rev-vdW-DF2 run on tetragonal magnesium tin oxide (MgSn3O4) (space group No. 99), at 1 GPa finished: cell volume per atom = 17.1 A^3/atom
r2SCAN run on trigonal Cd3Mg3S2Se4 (space group No. 156), -3% uniaxial strain along [11-20], other dimensions held finished: orientationally averaged effective hole mass (harmonic average) = 0.517 mₑ, strain energy = 6.294 meV per atom, uniaxial stress (+ tensile, − compressive) = -2.424 GPa
r2SCAN run on Y2GaAl4Si (space group Amm2), -1.5% biaxial strain in the (001) plane (remark: doubtful) finished: strain energy = 2.151 meV per atom
WC run on orthorhombic vanadium boride (VB4) (space group No. 71) finished: density of electronic states g(E) within roughly 0.2 eV on either side of the Fermi level = 0.328 states/eV per atom
AM05 run on trigonal intermetallic PtCuNi (space group No. 156) finished: density of electronic states g(E) within roughly 0.2 eV on either side of the Fermi level = 1.271 states/eV per atom, spin polarization near the Fermi level = -44.45 %, max. atomic spin moment ms = 0.662 Bohr magnetons
r2SCAN run on cubic Sr4Ga6O12S (space group No. 217) finished: compression modulus = 83 GPa
RS-DDH run on tetragonal Zr2N2O (space group No. 139) finished: calculated energy band gap = 2.87 eV
r2SCAN run on Cd4SnSe5 (space group I-4), on the lattice of Cd4ZnSe5 finished: me* = 0.50 mₑ
OFR2 run on TaMnIrNi (space group Pmmm) finished: density of electronic states g(E) within roughly 0.2 eV on either side of the Fermi level = 0.781 states/eV per atom, Fermi velocity averaged over the Fermi surface = 3.410 10⁵ m/s, spin polarization near the Fermi level = -4.77 %, max. atomic spin moment ms = 2.356 Bohr magnetons
PBEsol run on trigonal intermetallic Fe2Pt7 (space group No. 162), +1.5% uniaxial strain along [0001] finished: density of electronic states g(E) within roughly 0.2 eV on either side of the Fermi level = 0.943 states/eV per atom, spin polarization near the Fermi level = -23.67 %, max. atomic spin moment ms = 3.098 Bohr magnetons, atomic orbital magnetic moment (most magnetic element) = 0.078 Bohr magnetons, strain energy = 2.996 meV per atom, uniaxial stress (+ tensile, − compressive) = 4.264 GPa
PET-OMat-S (machine-learned potential) run on BeCu4S5 (space group R3m) (remark: without LO-TO splitting) finished: maximum zone-center phonon frequency (no LO-TO splitting) = 513 cm-1
PBEsol run on tetragonal intermetallic Al5Pt4Mn (space group No. 123) finished: lowest q = 0 optical phonon frequency ν_opt (minus sign if imaginary) = 41.89 cm-1